Calculated properties

* atomic H adsorbed on Si-terminated Mo3Si(110) precovered with 17.0 O per nm², 1.35 nm² cell: rev-vdW-DF2 (remark: the surface itself rearranges; the layer rearranges into a lower form than its reference; the layer has a lower arrangement that the search missed; the search may have missed a lower arrangement of the layer; may include a further rebuilding of the surface) Bader charge on the adsorbate (net) -0.62 e, work-function difference between the surface with and without the adsorbate -0.27 eV, ω$_{max}$ of the adsorbate (harmonic) 2236 1/cm
* ferroelectric Pca2_1 Hf$_{0.5}$Zr$_{0.5}$O$_2$(001) film sandwiched between Mo(110) electrodes under short-circuit conditions, 8 cation planes thick, ordered alloy, bcc Mo strained to the oxide's in-plane lattice, abrupt single-domain model, P relative to fluorite (cubic), top Mo electrode with its interface plane replaced by Ta, P toward the top interface: RPBE on r2SCAN+rVV10 geometries (remark: the same calculation in HSE06 missed its lab check) E$_C$ − E$_F$ at the interface that the polarisation points away from 1.38 eV, Schottky barrier for electrons Φ$_{Bn}$ (P toward the contact) 1.07 eV, φ$_{Bp}$ at the interface where P points from the electrode into the film 2.78 eV, hole barrier Φ$_h$ at the interface with positive bound polarization charge 3.09 eV
* hydroxylated MgO(111), with 13.1 bridging OH per nm², F atom (bonded to 3 Mg of the surface; accepting an H bond from O) of reacted CF2 (split into CHFO (with OH from the slab, with no bond to the surface) and F (on Mg)), coverage 1.09 per nm²: r2SCAN+rVV10 (remark: other products may be lower) smallest r(F–Mg) to a substrate atom 2.04 angstrom, maximum bond length r$_{max}$(F–Mg_surf) 2.06 angstrom, H-bond distance as acceptor, measured to the H on the donor O 1.42 angstrom, vertical distance above the highest heavy atom of the adsorbate-free surface 0.0 angstrom
* amorphous phase of In-Ga-Zn-O with 2:1:3 cation stoichiometry, Ga atom (bonded to 4 O; 3.95 Å from the defect) at an O vacancy with two H 3.6 and 3.9 Å away (charge +2; as one H on metal and a hydroxyl; the missing O was bonded to 1 In and 3 Zn; the metals nearest to the vacant site are Zn at 1.7 Å, Zn at 2.2 Å, Zn at 2.2 Å, In at 2.5 Å and Zn at 3.0 Å): r2SCAN meta-GGA (remark: not checked against measurements; a learned potential made the glass; without the cell's charged background, about 0.2 eV higher per unit of positive charge; with the core hole its sign may differ) initial-state ΔBE(Ga 1s) vs. the Ga mean in the defect-free film 0.30 eV, initial-state chemical shift of the Ga 1s XPS binding energy from the same atom's defect-free value -0.03 eV
* Ga at the Σ7 [$\bar{1}$11] symmetric tilt boundary with a (321) boundary plane in bcc Mo, Mo substitutional site, 1.8 Å off the boundary plane, 1 solute/0.93 nm²: r2SCAN meta-GGA (remark: this method missed its lab check) impurity segregation energy with respect to the substitutional position in bulk Mo (negative = attractive) -0.62 eV
* cubic diamond (carbon), Sc on a lattice site, total spin moment of 0 μB in the +1 charge state and 1 μB in the 0 charge state: HISS (remark: the spin is unsure; may be a broken-symmetry spin state; such values missed their lab check) reorganization energy in charge state +1, from the optimized geometry of charge state 0 0.34 eV, Huang–Rhys factor S for relaxation in charge state +1 from the geometry of charge state 0 13, effective phonon energy ħΩ in charge state +1, along the +1/0 configuration coordinate 26 meV, reorganization energy in charge state 0, from the optimized geometry of charge state +1 0.18 eV, Huang–Rhys factor S for relaxation in charge state 0 from the geometry of charge state +1 8.2, effective phonon energy ħΩ in charge state 0, along the +1/0 configuration coordinate 22 meV
* interstitial N atom beneath the NiAl(100) surface with Al termination, 1.5 N atoms/nm², lowest-energy site 2.15–4.3 Å below the surface: rev-vdW-DF2 lowest of the three N normal-mode frequencies in a rigid host 420 1/cm, ν$_{mid}$(N) (middle of 3 modes, fixed host) 447 1/cm, ν$_{max}$(N) (highest of 3 modes, fixed host) 660 1/cm
* the reaction CH3NC(CH3)NCH* + O* → CH3NC(CH3)NC* + OH* on Co(0001): harmonic transition-state theory on rev-vdW-DF2 (remark: this method missed its lab check on barriers) log10 of the forward reaction rate per site in s⁻¹ at unit coverages and 200 °C 0.6, log10 of the forward reaction rate per site in s⁻¹ at unit coverages and 300 °C 2.8, log10 of the forward reaction rate per site in s⁻¹ at unit coverages and 400 °C 4.4, log10 of the reverse rate constant in s⁻¹ at 300 °C, per site at unit coverages 3.3
* Br-doped ZnSe (F-43m, 6.25% of Se sites substituted, 1.4×10²¹ cm⁻³), periodic charge-neutral doping, pristine r2SCAN lattice constants, SOC not included: TASK on r2SCAN geometries (remark: the same calculation in HSE06 missed its lab check; the sampled k-points may miss some valleys) optical band gap widening (undoped host, same electron concentration, jellium background) 1.284 eV, conductivity effective mass of the undoped host with an equal electron concentration in jellium 0.426 mₑ, unscreened Drude plasma energy with the dopants replaced by jellium at the same free-electron density 2.11 eV
* zinc-blende SiGe (space group F-43m), P on Ge's site next to a vacancy of Si, an ordered alloy, net spin 2 μB at charge -1 and 1 μB at charge -2: DD-r2SCAN (remark: the spin is unsure) (-2/-1) defect level above the top of the valence band 0.86 eV, (-2/-1) defect level below the bottom of the conduction band 0.24 eV
* aqueous InF$_2$(H$_2$O)-NHIn(OH)$_2$(H$_2$O) + HCl reaction (In–N cleavage, InN cluster model), route starting with metal binding of the new group, in 1 M pre-associated etchant with 3 extra explicit solvent waters: ωB97M-V/SMD//B3LYP-D4 (remark: this method missed its lab check; includes the metal's uptake of water; the metal may hold too few waters; forms with a further bridge, which can be much lower, were left out) electronic energy change on forming the reactant complex from the isolated reactants -178.1 kJ/mol, relative electronic energy of TS1 (In–Cl bond forming, separated reactants = 0) -155.8 kJ/mol, ΔE$_{elec}$ (separated reactants → INT, bond intact, new metal-bound group other than H2O) -196.0 kJ/mol, electronic energy of TS2 (In-N bond cleavage and H transfer) relative to the separated reactants -123.9 kJ/mol, electronic energy of the post-reaction complex with respect to the separated reactants -191.9 kJ/mol
* Ga-Zn-O in the amorphous phase (Ga:Zn at. ratio 1:1), O atom (neighbours Ga at 1.84 Å (which has 5 O), Ga at 1.88 Å (4 O), Zn at 1.96 Å (4 O)), no defects, quench #3, broadening = 1 eV, energy calibrated to expt. ZnO peak: r2SCAN with a full core hole (remark: such values missed their lab check; a learned potential made the glass) onset energy of the oxygen K-edge NEXAFS spectrum at the 0.25 Mb level 532.05 eV, O K-edge absorption centroid position in the 528–548 eV window 539.15 eV, O K-edge NEXAFS peak position (1st of 4) 533.9 eV, O K-edge absorption peak energy (2nd of 4 peaks) 538.1 eV, O K-edge absorption peak energy (3rd of 4 peaks) 541.7 eV, location of the 4th of 4 maxima in the O K-edge absorption cross-section 547.2 eV
* amorphous phase of In-Ga-Zn-O with 2:1:2 cation stoichiometry, O atom (bonded to 1 In, 1 Ga and 1 Zn at 1.79 to 2.14 Å), melt-quench model no. 7, without defects: r2SCAN meta-GGA (remark: such values missed their lab check; a learned potential made the glass; the sign means little, as η is near 1) ¹⁷O quadrupole coupling C_Q (eQV_zz/h) 4.18 MHz, η$_Q$ 0.92
* α-cristobalite SiO$_2$(101) with a single-silanol density of 4.9 nm⁻², band of the O-C stretch of CH3 bonded to O (the 3rd highest in wavenumber of 3 such; one mode per cell) at the reacting site after the step O-H* + Hf(OMe)4 → O-Hf(OMe)3* + MeOH, cell area 1.6 nm²: r2SCAN+rVV10 (remark: the product may have lower forms) mean length of the bonds involved in the stretch 1.424 angstrom, Cartesian force constant of the bonded pair projected onto the bond axis 20.5 eV/Å²
* a-InGaZnO$_4$ (low density, 5.53 g/cc), O atom (neighbours In at 2.06 Å (which has 5 O), In at 2.07 Å (5 O), In at 2.23 Å (6 O)), no defects, quench #7, broadening = 1 eV, energy calibrated to expt. ZnO peak: r2SCAN with half a core hole (remark: such values missed their lab check; a learned potential made the glass) onset energy of the oxygen K-edge NEXAFS spectrum at the 0.25 Mb level 531.28 eV, O K-edge absorption centroid position in the 528–548 eV window 538.19 eV, O K-edge NEXAFS peak position (1st of 2) 533.8 eV, O K-edge absorption peak energy (2nd of 2 peaks) 537.0 eV
* transition state of the gas-phase ligand exchange Pt(MeCp)(CH3)3 + SiH(CH3)3 → PtH(MeCp)(CH3)2 + Si(CH3)4, singlet reaction channel: ωB97X-D3(BJ) Pt···C separation in the bond undergoing cleavage 2.22 angstrom, Pt-C Mayer bond order (breaking bond) 0.54, Si···H separation in the bond undergoing cleavage 1.98 angstrom, Si-H Mayer bond order (breaking bond) 0.30, length of the forming Pt–H bond 1.64 angstrom, Mayer bond order (MBO) of the Pt–H bond being formed 0.57